First-principles data

PBEsol predicts that CuBiO3 in R-3c (remark: doubtful: it includes the strain energy of another functional's geometry) has a formation energy of -0.74 eV/atom.